Simulation summary

When Ga₃Au₂Ca (P6/mmm) is calculated with PET-MAD-S 1.6 (machine-learned potential), the elastic constant C44 is 12.39 GPa, the Poisson's ratio (Voigt–Reuss–Hill average) is 0.381, the longitudinal sound velocity v_l (polycrystalline) is 3.248 km/s, the transverse elastic wave velocity in the polycrystal is 1.425 km/s and the Debye characteristic temperature from elastic data is 178.1 K. When AlScBa (I4/mmm) is calculated with hybrid DFT (HSE06), the elastic constant C44 is 14.81 GPa, the Poisson's ratio (Voigt–Reuss–Hill average) is 0.214, the longitudinal sound velocity v_l (polycrystalline) is 4.142 km/s, the transverse elastic wave velocity in the polycrystal is 2.497 km/s and the Debye characteristic temperature from elastic data is 256.2 K.